Simulation summary

Calculations on a sheet of PtInF6 (space group C2/m) (2 layers) with MVS (remark: doubtful: the average over energy may be far from the value at the Fermi level itself, and can even change the other way) yield a density of states within about 0.2 eV of the Fermi level of 0.644 states/eV per atom.
With LDA, we obtain for a neutral N-site vacancy (v_N) (next to 2 S) in Cl2N3S2V (space group P-1, No. 2) (32-atom simulation cell, with respect to the elemental phases) a formation energy of 0.43 eV.
With PET-OMat-S (machine-learned potential), we obtain for the (100) facet of GeHgSe (space group Pmn21, No. 31) (9.7 Å thin film) a surface energy of 0.20 J/m2.
With r²SCAN+SOC, we obtain for the (11-20) surface of V4AuAsN2 (space group P-6m2) (4.5 Å film) a work function of 4.41 eV.
With PBEsol, we obtain for the (100) surface of VFePt2 (space group Pmmn) (8.6 Å film) (remark: doubtful) a surface energy of 2.28 J/m2.
With LDA+U, we obtain for Hf at the Bi position (Hf_Bi) in tetragonal zircon BiO4V (1 out of 6) a net spin moment of the cell of 1.001 μB and a largest spin moment on one atom of 0.522 μB.
With r²SCAN, we obtain for Cr2In3O12Sc (space group Amm2, No. 38) a formation energy of -1.99 eV/atom.
Calculations on Ca3N3Si (space group R-3, No. 148) with PBEsol yield a formation energy of -1.21 eV/atom.
Calculations on LaNi4Zn2 (space group I4/mmm) with r²SCAN yield a formation energy of -0.21 eV/atom.
Calculations on the (001) facet of PSr2 (space group Fd-3m, No. 227) (12.5 Å thin film) with r²SCAN+D3(BJ) yield a work function of 2.69 eV.
With OFR2, we obtain for a neutral Si-site vacancy (V_Si) (site 4 of 4) in Co7RuSi8 (space group R3, No. 146) (32-atom simulation cell, with respect to the elemental phases) (remark: doubtful: it includes the strain energy of another functional's geometry) a formation energy of 2.41 eV.
Calculations on the (11-20) facet of F6KMnV (space group P312, No. 149) (8.2 Å thin film) with HSE06 yield a calculated band gap of 3.33 eV.
Calculations on a (10-10) film of MgCd3Zn2S6 (about 12 Å thick ({11-20} on the underlying hexagonal axes), with Se for the outermost S) with r²SCAN yield an electron affinity of 3.76 eV.
Calculations on Pb substituting for Sb (4-fold site) in LaCu2Sb2 (space group Cmme) (1 in 12) with r²SCAN yield a lattice constant a of 6.562 Å, a lattice constant b of 6.544 Å, a lattice constant c of 10.26 Å, a mean distance from the doped site to its 4 nearest neighbours of 2.736 Å and a change in volume per atom of 0.313 %.
Calculations on the (110) facet of AuPd4Zn5 (space group P4/mmm, No. 123) (4.1 Å thin film) with r²SCAN yield a density of states within about 0.2 eV of the Fermi level of 0.376 states/eV per atom.
Calculations on InMg2Y3 (space group P-3m1, No. 164) with r²SCAN+SOC yield a density of states within about 0.2 eV of the Fermi level of 0.801 states/eV per atom.
Calculations on Sc at the Ca position (Sc_Ca) in orthorhombic CaO3Ti (1 out of 8) with r²SCAN yield a substitution energy of -0.07 eV.
Calculations on the (010) facet of Cl6LaRb3 (space group C2/m, No. 12) (12.0 Å thin film) with PBEsol yield an ionization potential of 7.01 eV.
With HSE12s, we obtain for a (010) film of AuInTe3Zr (thickness ≈ 8 Å, indices referred to the ordered cell, Tl substituted for the outermost In) a calculated band gap of 0.00 eV.
Calculations on the (11-20) facet of HgSTe4Zn4 (space group R3m, No. 160) (4.3 Å thin film) with HSE06 yield a calculated band gap of 2.98 eV.
Calculations on Cu5Pt4 (space group I4/mmm, No. 139) with PBEsol yield a formation energy of -0.11 eV/atom.
With PBEsol, we obtain for V substituting for Cr in CrPO5 (space group Cc) (1 in 4) a calculated widest gap near the Fermi level of 0.758 eV and a calculated gap between filled and empty levels of 0.758 eV.
Calculations on the (001) facet of Ga2NTi3 (space group P4132, No. 213) (10.2 Å thin film) with PBEsol yield a surface energy of 2.31 J/m2.
Calculations on the (010) facet of Al4CaNi2Sc (space group Amm2, No. 38) (4.0 Å thin film) with PBEsol+DMFT yield a largest lasting moment of a d shell in the paramagnet of 0.061 μB, a largest instantaneous moment of a d shell of 0.947 μB and a mass enhancement of the quasiparticles of 1.077.
With r²SCAN, we obtain for CoGeHf (space group P4/nmm, No. 129) a lattice constant a of 3.786 Å and a lattice constant c of 6.355 Å.
Calculations on the (101) surface of CaCu4Zn4 (space group I4/m) (7.6 Å film) with r²SCAN yield a surface energy of 1.24 J/m2.
Calculations on a sheet of I2S2Zr (space group C2/m, No. 12) (1 monolayer) with r²SCAN+D3(BJ)-ATM yield an ionization potential of 6.35 eV.
With r²SCAN+rVV10+SOC, we obtain for the (110) facet of BaCd2 (space group Imma, No. 74) (11.0 Å thin film) a density of states within about 0.2 eV of the Fermi level of 0.752 states/eV per atom.
Calculations on the (11-20) facet of BiCl6CsMn (space group P312, No. 149) (10.2 Å thin film) with PBEsol yield a magnetic moment of 0.56 μB/atom.
With r²SCAN, we obtain for the (100) surface of TaCo4Ga3 (space group I4/mmm) (10.2 Å film) a work function of 4.66 eV.
With PBEsol, we obtain for the (100) facet of CuEuGa3 (space group I4mm, No. 107) (8.4 Å thin film) (remark: not the ground state; doubtful) a density of states within about 0.2 eV of the Fermi level of 1.078 states/eV per atom and a spin polarisation near the Fermi level of 48.54 %.
With PET-OMat-S (machine-learned potential), we obtain for the (001) facet of DyO4V (space group I41/a, No. 88) (5.6 Å thin film) a surface energy of 0.61 J/m2.